{"formula": "otherwise H-covered Si(110)", "case": "band of the Ge-Cl stretch of Cl bonded to Ge (mixed with the motion of the slab's own bonds; one mode per cell) at the reacting site after the step SiH2Cl2(g) → SiH2Cl* + Cl* (at two bonded surface atoms (bare Ge and bare Ge)), 1.3 nm² cell", "xc": "r2SCAN+rVV10", "remark": "the product may have lower forms; less sure, as it couples to atoms that were held", "harm. freq. [cm⁻¹]": 367, "harmonic band position after H → D exchange [cm⁻¹]": 362}
{"formula": "β-Si3N4(0001) with 6.0 NH2 and 6.0 NH per nm²", "case": "band of the bend of NH bonded to Mo and N (the lower in wavenumber of 2 such; one mode per cell) at the reacting site after the step N-MoF5* + N2H4 → N-MoF4(NHNH2)* + HF (earlier: MoF6 binds at N-H and loses F as HF; one surface proton had also moved), 1.5 nm² cell", "xc": "r2SCAN+rVV10", "remark": "such values missed their lab check in r2SCAN+rVV10; the product may have lower forms; less sure, as it couples to atoms that were held", "harm. freq. [cm⁻¹]": 688}
{"formula": "Q³ α-cristobalite SiO₂(101) surface (4.9 SiOH nm⁻²)", "case": "band of the bend of CH bonded to two C and Ru (mixed with the C-C stretch of CH bonded to two C and Ru; the 4th highest in wavenumber of 5 such; 2 modes per cell) at the reacting site after the step O-H* + RuCp2 → O-Ru(C5H5)* + CpH, 1.6 nm² cell", "xc": "rev-vdW-DF2", "remark": "such values missed their lab check in r2SCAN+rVV10; the product may have lower forms", "intensity-weighted harmonic frequency ΣI_iω_i/ΣI_i [cm⁻¹]": 964}
{"formula": "hydroxylated (001) surface of monoclinic HfO₂ with 7.6 bridging OH groups per nm²", "case": "band of the antisymmetric Si-C stretch of CH3 bonded to Si (mixed with the rock of CH3 bonded to Si; one mode per cell) at the reacting site after the step O-H* + SiMe3(NMe2) → O-SiMe3* + HNMe2, 1.1 nm² cell", "xc": "r2SCAN+rVV10", "remark": "such values missed their lab check in r2SCAN+rVV10; the product may have lower forms", "harm. freq. [cm⁻¹]": 686, "harmonic band position after H → D exchange [cm⁻¹]": 577}
{"formula": "otherwise H-covered Ge(001)-2×1", "case": "band of the antisymmetric deformation of GeH3 bonded to Ge (2 modes per cell) at the reacting site before the step GeH3* → GeH* + H2(g) (at the two atoms of one dimer (Ge-GeH3 and Ge-H)), 2.6 nm² cell", "xc": "GGA-PBEsol", "intensity-weighted harmonic frequency ΣI_iω_i/ΣI_i [cm⁻¹]": 842}
{"formula": "4H-SiC", "sg": "P6₃mc, No. 186", "case": "complex formed by a C antisite on the Si site and H at an interstitial site, 4H polytype, charge 0, Cs symmetry, local vibrational mode: the 3rd highest of 5, a bend or wag of H across its bond to C", "xc": "RPBE at r2SCAN's lattice", "harm. freq. [cm⁻¹]": 992}
{"formula": "ordered Hf₀.₅Zr₀.₅O₂", "sg": "Pc, No. 7", "case": "complex formed by C incorporated on the O sublattice and H at an interstitial site, polar orthorhombic phase, Hf and Zr in alternate (001) planes, charge -3, at a 4-fold site of O, C1 symmetry, local vibrational mode: the highest of 4", "xc": "PBEsol at r2SCAN's lattice", "remark": "the structure may be metastable in r2SCAN", "harm. freq. [cm⁻¹]": 1460}
{"formula": "saturated GaN(101̄0) with one Ga–OH bond per topmost Ga and one N–H bond per topmost N", "case": "band of the Ga-O stretch of OH bonded to Ga (mixed with the antisymmetric Ga-N stretch of NH bonded to three Ga; skeletal bend at NH bonded to three Ga; 6 modes per cell), 1.0 nm² cell", "xc": "GGA-PBEsol", "intensity-weighted harmonic frequency ΣI_iω_i/ΣI_i [cm⁻¹]": 622}
{"formula": "gaseous TeOBr⁻", "case": "singlet, anion of: bromooxotellurium", "xc": "ωB97X-D3(BJ)", "remark": "a ground state's spin is unsure", "mode 1 harmonic frequency (3 modes sorted low to high) [cm⁻¹]": 146, "mode 2 harmonic frequency (3 modes sorted low to high) [cm⁻¹]": 211, "mode 3 harmonic frequency (3 modes sorted low to high) [cm⁻¹]": 795}
{"formula": "α-Al2O3", "sg": "R-3c", "case": "C on Al's site next to C on Al's site, charge -4, C1 symmetry, local vibrational mode: the highest of 5, shared by the defect's C and C", "xc": "HSE06 at r2SCAN's lattice", "remark": "its lab check passed, but had no case like this", "harm. freq. [cm⁻¹]": 1892}
{"formula": "gaseous MoSF2", "case": "name: difluorosulfidomolybdenum", "xc": "ωB97X-D3(BJ)", "mode 1 harmonic frequency (6 modes sorted low to high) [cm⁻¹]": 120, "mode 2 harmonic frequency (6 modes sorted low to high) [cm⁻¹]": 148, "mode 3 harmonic frequency (6 modes sorted low to high) [cm⁻¹]": 172, "mode 4 harmonic frequency (6 modes sorted low to high) [cm⁻¹]": 599, "mode 5 harmonic frequency (6 modes sorted low to high) [cm⁻¹]": 672, "mode 6 harmonic frequency (6 modes sorted low to high) [cm⁻¹]": 677}
{"formula": "monoclinic ZrO₂", "sg": "P2₁/c, No. 14", "case": "complex formed by H at an interstitial site and interstitial O, charge +1, at a 3-fold site of O, C1 symmetry, local vibrational mode: the 3rd highest of 3, a bend or wag of H across its bond to O", "xc": "RPBE at r2SCAN's lattice", "harm. freq. [cm⁻¹]": 857}
{"formula": "InGaZnO₄", "sg": "P2/m, No. 10", "case": "complex formed by a vacant Zn site and H at an interstitial site, Ga and Zn ordered in rows, charge -1, Cs symmetry, local vibrational mode: the highest of 3, mainly a stretch of O-H", "xc": "HSE06 at r2SCAN's lattice", "harm. freq. [cm⁻¹]": 3620}
{"formula": "hydroxyl-terminated beta-Ga₂O₃(010) with 5.8 terminal and 5.8 bridged OH per nm²", "case": "band of the bend of OH bonded to two Ga (the 3rd highest in wavenumber of 6 such; 2 modes per cell), 1.4 nm² cell", "xc": "GGA-PBEsol", "remark": "such values missed their lab check in r2SCAN+rVV10", "intensity-weighted harmonic frequency ΣI_iω_i/ΣI_i [cm⁻¹]": 1129}